{"compound": "Fe₂RhIr₃", "space_group": "Cmcm", "method": "DFT-r2SCAN", "nearest neighbours (Fe–Ir) [Å]": 2.65, "nearest neighbours (Rh–Ir) [Å]": 2.66}
{"compound": "HgFeHF₆", "space_group": "P1", "method": "DFT-HSE06", "computed least direct gap [eV]": 4.68, "computed band gap with spin-orbit coupling [eV]": 4.38}